Computed values

Compound, System, Functional, Remark, s-orbital spin population in the atom's PAW sphere [electrons], on-site p spin magnetisation within the PAW radius [electrons], Atomic d spin population ρd within the PAW radius [electrons]
low-density amorphous structure of InGaZnO4 at 4.75 grams per cubic centimetre, "Zn atom (neighbours O at 1.82, 1.88 and 1.91 Å; nearest metal Zn at 3.08 Å; 2.15 Å from the defect) at an O vacancy (charge +1; the missing O was bonded to 1 In and 3 Zn; nearest metals In at 2.1 Å, Zn at 2.1 Å, Zn at 2.4 Å, Zn at 3.0 Å and Zn at 3.1 Å)", HSE06 on r²SCAN geometries, a learned potential made the glass; it may ionize in a larger cell; this form is never the stable one in HSE06, 0.002, 0.004, 0.007